Computed values

Task: estimate the PET-OMat-S (machine-learned potential) result for KNaTeBr6 (P312).
Answer: lowest optical phonon frequency at Γ (imaginary shown as negative) 15.52 cm-1

Task: estimate the HSE06 hybrid DFT result for TaMoIr2 (I-4m2, no. 119) (same cell size and shape as TaFeIr2).
Answer: computed band gap 0.0 eV